Within DFT (r2SCAN), YScRuSi2 (I-4m2) is found to have a free-carrier plasma energy without interband screening of 3.73 eV, a lowest principal unscreened plasma frequency of 3.21 eV, a lowest plasmon energy of 16.67 eV, an αs (opaque sample) of 49 %, a luminous transmittance of a 10 nm thick film of 23 % and a width of the hyperbolic region of 0.00 eV. CuNi3Ca3 (Cmcm) was studied in DFT (r2SCAN), where its free-carrier plasma energy without interband screening equals 3.00 eV, its lowest principal unscreened plasma frequency equals 2.79 eV, its lowest plasmon energy equals 7.95 eV, its plasmonic quality factor −ε1/ε2 at 633 nm equals 0.10, its αs (opaque sample) equals 44 % and its luminous transmittance of a 10 nm thick film equals 31 %. Within r²SCAN+rVV10, CeK2CsBr8 (P2/m) is found to have a free-carrier plasma energy without interband screening of 2.06 eV, a lowest principal unscreened plasma frequency of 0.00 eV, a lowest plasmon energy of 1.63 eV, a threshold photon energy ħω_ib for interband absorption of 1.74 eV, a transparency window width above the plasmon energy of 0.10 eV and an αs (opaque sample) of 77 %. Within DFT (r2SCAN), Zn4AuCu5 (P4/mmm) is found to have a free-carrier plasma energy without interband screening of 8.56 eV, a lowest principal unscreened plasma frequency of 7.94 eV, a lowest plasmon energy of 12.67 eV, a plasmonic quality factor −ε1/ε2 at 633 nm of 4.7, an αs (opaque sample) of 18 % and a luminous transmittance of a 10 nm thick film of 53 %. Ni3Th7 (P63mc) was studied in DFT (r2SCAN), where its free-carrier plasma energy without interband screening equals 2.20 eV, its lowest plasmon energy equals 13.10 eV, its plasmonic quality factor −ε1/ε2 at 633 nm equals 0.67, its αs (opaque sample) equals 27 %, its luminous transmittance of a 10 nm thick film equals 16 % and its width of the hyperbolic region equals 0.00 eV. GaCa2Ge3 (Cm) was studied in DFT (r2SCAN), where its free-carrier plasma energy without interband screening equals 3.98 eV, its lowest principal unscreened plasma frequency equals 3.63 eV, its lowest plasmon energy equals 14.28 eV, its αs (opaque sample) equals 43 %, its luminous transmittance of a 10 nm thick film equals 21 % and its width of the hyperbolic region equals 0.00 eV. Within DFT (r2SCAN), La2NiPd4Ga3 (P-4m2) is found to have a free-carrier plasma energy without interband screening of 4.20 eV, a lowest principal unscreened plasma frequency of 2.89 eV, a lowest plasmon energy of 11.53 eV, a plasmonic quality factor −ε1/ε2 at 633 nm of 0.67, an αs (opaque sample) of 36 % and a luminous transmittance of a 10 nm thick film of 36 %. Zr3Rh4 (R-3) was studied in DFT (r2SCAN), where its free-carrier plasma energy without interband screening equals 2.53 eV, its lowest principal unscreened plasma frequency equals 2.47 eV, its lowest plasmon energy equals 11.12 eV, its αs (opaque sample) equals 43 %, its luminous transmittance of a 10 nm thick film equals 21 % and its width of the hyperbolic region equals 0.00 eV. Ca2GaSi2 (C2/m) was studied in DFT (r2SCAN), where its free-carrier plasma energy without interband screening equals 2.80 eV, its lowest principal unscreened plasma frequency equals 1.73 eV, its lowest plasmon energy equals 13.85 eV, its αs (opaque sample) equals 55 %, its luminous transmittance of a 10 nm thick film equals 32 % and its width of the hyperbolic region equals 0.15 eV. IrMgAs (P-62m) was studied in DFT (r2SCAN), where its free-carrier plasma energy without interband screening equals 4.43 eV, its lowest principal unscreened plasma frequency equals 1.67 eV, its lowest plasmon energy equals 19.39 eV, its αs (opaque sample) equals 48 %, its luminous transmittance of a 10 nm thick film equals 36 % and its width of the hyperbolic region equals 1.02 eV. Within DFT (r2SCAN), ZnTaZr2 (Pmmm) is found to have a free-carrier plasma energy without interband screening of 4.76 eV, a lowest principal unscreened plasma frequency of 3.49 eV, a lowest plasmon energy of 17.07 eV, a plasmonic quality factor −ε1/ε2 at 633 nm of 0.21, an αs (opaque sample) of 39 % and a luminous transmittance of a 10 nm thick film of 22 %. Within DFT (r2SCAN), Zn13Co (C2/m) is found to have a free-carrier plasma energy without interband screening of 5.09 eV, a lowest principal unscreened plasma frequency of 4.94 eV, a lowest plasmon energy of 12.84 eV, a plasmonic quality factor −ε1/ε2 at 633 nm of 0.06, an αs (opaque sample) of 32 % and a luminous transmittance of a 10 nm thick film of 9 %.